Calculated properties

| Compound | Functional | Remark | Result |
|---|---|---|---|
| the asymmetric 48.2° grain boundary (5 -7 1)/(-1 -1 1) (Σ15) in fcc Rh | r2SCAN | a lower structure may exist | circumradius of the largest empty Delaunay sphere through the nuclei 2.10 Å |
| asymmetric 61.9° grain boundary (1 -5 5)/(-7 -1 1) (Σ17) in A15 Mo3Al | r2SCAN | may depend on the cell's size | circumradius of the largest empty Delaunay sphere through the nuclei 2.18 Å |
| the (31-42) twin boundary in hcp Ru | r2SCAN | - | r_void,max (void center to nearest nucleus) 2.17 Å |
| Σ73 (1 1 12)[1-10] symmetric tilt grain boundary in bcc Ta | r2SCAN | - | r_void,max (void center to nearest nucleus) 2.06 Å |
| (32-52) twin boundary in WC-type MoP | r2SCAN | - | r_void,max (void center to nearest nucleus) 2.20 Å |
| Σ13 (320)[001] symmetric tilt grain boundary in rock-salt MgO | r2SCAN | - | r_void,max (void center to nearest nucleus) 2.20 Å |
| the Σ57 (227)[1-10] symmetric tilt grain boundary in CsCl-type IrAl | r2SCAN | - | r_void,max (void center to nearest nucleus) 2.19 Å |
| ScAl (CsCl type) fault set up as an APB on (1 2 1) with shift vector 1/2[1 -1 1] and ending at a shift close to [0.57 -0.57 0.57] | r2SCAN | it slid to another displacement vector as it relaxed | circumradius of the largest empty Delaunay sphere through the nuclei 2.03 Å |